Calculated properties

compound  symmetry  system  theory  remark  result
LaIn3  Pm-3m  (111) surface, 8.3 Å film  SevenNet-0 (machine-learned potential)  -  surface formation energy 0.5 J/m²
ordered Al0.25Ga0.75As  Cm, no. 8  -  DFT-PBE  -  cell parameter a 7.032 Å; b 4.066 Å; lattice parameter c 13.46 Å; calculated density 4.696 g/cm³; average nearest-neighbor distance 2.485 Å; average distance between Al and its 4 nearest neighbours 2.482 Å
MgZn2S2Se  P3m1  -  DFT-PBE  -  calculated energy gap 1.7 eV
CoAl  R-3m, no. 166  (10-10) facet, t_film = 6.3 Å  DFT-PBE  -  average nearest-neighbor distance 2.429 Å; film thickness (nucleus to nucleus) 5.105 Å; minimum distance between any two atoms 2.413 Å
Bi2Te3  -  Te-site S (6-fold site) in a sheet, 1 out of 21  hybrid DFT (HSE06)  -  E_vac − E_CBM 4.5 eV
Cu2GaBSe4  I-4, no. 82  (100) facet, t_film = 5.3 Å  DFT (LDA)  -  E_vac − E_CBM 5.0 eV
Ca3ZnF8  Pm-3m, no. 221  -  DFT (LDA)  doubtful: it includes the strain energy of another functional's geometry  mixing energy relative to CaF2 and ZnF2 in the Fm-3m structure 28.10 meV/atom
MoPO5  P4/n, no. 85  neutral P-on-Mo antisite defect, simulation box of 28 atoms  DFT (r2SCAN)  -  calculated max. energy gap near E_F 1.794 eV; calculated HOMO-LUMO energy gap ΔE_HL 1.175 eV